Compound & Space group & System & Method & Remark & Result \\
\hline
single Si vacancy in the near-interface region of Al$_2$O$_3$ on (001)-oriented Si & - & 4.6 Å into the Si from interface 2, the lower (001) face of Si against Al2O3, at a site bonded to 4 Si & hybrid DFT (HSE06) & one site in one model; this method missed its lab check & U_eff (q = +1) 0.28 eV \\
(101) surface of α-cristobalite SiO$_2$ with 4.9 Q³ silanols/nm² & - & band of the O-H stretch of weakly hydrogen-bonded OH bonded to Si (the 3rd highest in wavenumber of 3 such; one mode per cell) at the reacting site after the step Hf-O-H* + ZrCl4 → Hf-O-ZrCl3* + HCl (earlier: HfCl4 binds at O-H and loses Cl as HCl, then H2O replaces the grafted group's Cl with OH, releasing HCl (three times)), cell area 1.6 nm² & DFT (PBEsol) & such values missed their lab check in r2SCAN+rVV10; the product may have lower forms & harm. freq. 3391 cm⁻¹ \\
Co at the Σ7 (321)[-111] symmetric tilt grain boundary in fcc Cu & - & 1.05 solute atoms per nm² & RPBE & the same calculation in r2SCAN missed its lab check; the solute's site lies off the boundary plane & most negative segregation energy among the sites, from the most stable site in bulk Cu (negative = attractive) -0.01 eV \\
SiHCl$_3$* → SiHCl$_2$* + Cl* on CsCl-type RuSi(110), Ru/Si termination, 6.2 CO per nm² precoverage & - & surface cell area 0.97 nm² & RPBE//rev-vdW-DF2 & not checked against measurements; the surface itself rearranges & reaction energy with each species adsorbed separately 0.00 eV \\
amorphous Ga-Zn oxide (Ga:Zn = 1:1) & - & Zn atom (bonded to 4 O at 1.95 to 2.05 Å) (the higher in coupling of 2 such), defect-free, quenched sample 5 & LAK on r2SCAN geometries & such values missed their lab check; a learned potential made the glass & zinc-67 quadrupolar coupling C_Q 14.9 MHz \\
4H-SiC & - & Ti$_{Si}$–Ga$_{Si}$, 4H polytype, charge 0, spin 1/2, on the hexagonal site of Si and the quasi-cubic site of Si, about Cs symmetry, nucleus: C with 3 Si at 1.85 to 1.88 Å and 1 Ga at 2.02 Å, with the most spin, mean of 2 alike & hybrid DFT (HSE06) & probably depends on the cell's size & smallest-magnitude principal value of the ¹³C hyperfine tensor -2.93 MHz; intermediate-magnitude principal value of the ¹³C hyperfine tensor -3.21 MHz; largest-magnitude principal value of the ¹³C hyperfine tensor 51.9 MHz; core-polarization contribution to the ¹³C isotropic hyperfine coupling constant -21.3 MHz \\
heavily silicon-doped GaAlAs$_2$ (P-4m2) with 6.25% arsenic-site substitution (1.4×10²¹ cm⁻³) & - & chemically ordered alloy, periodic neutral impurities, r2SCAN lattice of the undoped host, spin-orbit coupling neglected & TASK on r2SCAN geometries & not checked against measurements & doping-induced shift of the lowest sublevel of the split valence band edge -0.694 eV; spectral weight (SW) of the lowest of the levels split from the top of the valence band 8 %; valence band edge shift due to doping (second split component from the bottom) 0.206 eV; share of the valence-band-edge spectral weight in the second-lowest split level 46 %; doping-induced energy shift of the 3rd-lowest sublevel of the split valence band edge 0.264 eV; spectral weight of the third-lowest VBM-derived level 45 % \\
hafnium zirconium oxide HfZrO$_4$ & Pc & La$_{Zr}$–La$_{Zr}$, polar orthorhombic phase, alternating Hf/Zr (001) layers, charge state -1, S = 1/2, approximately C1 symmetry & PBEsol on HSE06 geometries & this charge is never the stable one & net spin magnetization summed over all Hf sites 0.00 electrons; net spin magnetization summed over all La sites 0.04 electrons; net spin magnetization summed over all O sites 0.97 electrons; net spin magnetization summed over all Zr sites -0.01 electrons \\
lithium fluoride LiF & Fm-3m & under uniaxial tension along [110], all other stress components relaxed & DFT (r2SCAN) & past the first instability in r2SCAN & true axial stress σ$_t$ under 15% tensile strain 12.8 GPa; true axial stress σ$_t$ under 17.5% tensile strain 13.7 GPa; true axial stress σ$_t$ under 20% tensile strain 14.2 GPa; true axial stress σ$_t$ under 22.5% tensile strain 14.6 GPa; true axial stress σ$_t$ under 25% tensile strain 14.8 GPa; true axial stress σ$_t$ under 27.5% tensile strain 14.8 GPa \\
aqueous oxidation of an edge Si(OH)$_2$-Si linkage in an H-terminated 10-atom Si cluster that represents the (100) surface, by H$_2$O$_2$ in the presence of HF & - & 3 additional explicit water molecules, 1 M preassociated etchant, stepwise oxidation & r2SCAN-D4/SMD//B3LYP-D4 & this method missed its lab check; in ωB97M-V/SMD it lies below a neighboring minimum, so is no barrier from that side & free energy of TS1 (Si–O formation with H transfer) relative to the isolated reactants at 25 °C 57.7 kJ/mol \\
beta-Si$_3$N$_4$ & - & O$_{N}$–Hf$_{Si}$, charge -3, on the N site with 3 Si at 1.73 to 1.74 Å, atom: Si with 1 O at 1.65 Å and 3 N at 1.75 Å, 1.6 Å from the defect & r2SCAN ΔSCF & such values missed their lab check; the frozen core may make Si's shifts 10 to 20% too large & Si 2p core-level shift relative to the perfect crystal -1.72 eV; initial-state Si 2p binding-energy shift with respect to the pristine crystal -1.65 eV; final-state term of the Si 2p CLS (referenced to the defect-free bulk) -0.07 eV \\
reaction Cu(hfac)2* → Cu(CF3C(O)CC(CF3)O)(hfac)* + H* on Al-terminated θ-CuAl2(001) precovered with 1.6 CH3CH(CH2)CH3 per nm² & - & 1.83 nm² cell, hfac: hexafluoroacetylacetonate & RPBE//rev-vdW-DF2 & the surface itself rearranges; an adsorbed state may be short-lived; it may split as it lands; the layer has a lower arrangement that the search missed; the layer rearranges into a lower form than its reference & forward barrier E$_a$,fwd, referenced to the adsorbed reactant 2.32 eV \\
clean (111)-oriented Cu$_2$O surface & - & C atom (in CH3; bonded to 3 H, and to O of the surface) of reacted AlMe2Cl (split into CH3AlCl (on Cu and O) and CH3O (with O from the slab, with no bond to the surface)), surface coverage 0.81 nm⁻² & r2SCAN ΔSCF on r2SCAN+rVV10 geometries & not checked against measurements; another termination may be more stable; the surface is metastable, as it has a lower form; other products may be lower & initial-state part of the C 1s binding-energy shift relative to C bonded to 3 H and Al in gas-phase AlMe2Cl 2.89 eV \\
the reaction Ta(CH3C(CH2)(CH3)N)* → Ta* + CH3C(CH2)(CH3)N* on Si-terminated TaSi2(10-12) precovered with 15.7 Si per nm² & - & 1.53 nm² cell & optB88-vdW//rev-vdW-DF2 & this method puts whole depositions too far uphill; the surface itself rearranges; the layer rearranges into a lower form than its reference; an adsorbed state may be short-lived; the layer has a lower arrangement that the search missed; the layer is metastable & reaction energy with each species adsorbed separately 0.23 eV \\
surface-hydroxylated (0001) α-Al$_2$O$_3$ (areal density of bridging OH = 15.3 nm⁻²) & - & Cl atom (in Cl2Si; bonded to Si; accepting an H bond from O; Cl-Si 2.19 Å) of the adsorbed product of the step O-H* + O-SiCl3* → (O)2SiCl2* + HCl (earlier: SiCl4 binds at O-H and loses Cl as HCl), surface coverage 0.73 nm⁻² & r2SCAN ΔSCF on r2SCAN+rVV10 geometries & its lab check passed, but had no case like this; the product may have lower forms & Cl 2p3/2 binding energy (referenced to the vacuum level of the adsorbate-free surface, calibrated to one measured line) 203.40 eV \\
an O vacancy near the interface of amorphous SiO2 on monolayer MoS2 & - & 3.5 Å into the amorphous SiO2 from interface 2, at a site bonded to 2 Si & r2SCAN+rVV10 & one site in one model; includes a wider rearrangement of the stack; not converged with the cell's size; the same calculation in HSE06 missed its lab check & U_eff (q = +1) -0.67 eV \\